Computed values

Sr2CoH6 [Fm-3m], (111) surface, 4.3 Å film; SevenNet-l3i5 (machine-learned potential); surface energy: 0.37 J/m2
Tl2Y6SiC [Fm-3m, no. 225]; GGA-PBE (remark: doubtful: it includes the strain energy of another functional's geometry); energy of mixing from Y3TlC and Y3TlSi in the Pm-3m structure: 2.752 meV/atom